Simulation summary

Compound; System; Method; Wiberg bond order between the central Si and the leaving N; IAO charge on the central Si atom [e]; IAO-derived partial atomic charge on the N being displaced [e]
second intermediate in the aqueous cleavage of the Si-N bond of Si(OH)2F-NHSiH3 (a cluster model of silicon nitride) by F⁻; "3 further explicit waters, etchant at 1 mol/L, associative path; at this point: adduct"; ωB97M-V/SMD//B3LYP-D4; 0.41; 1.94; -0.96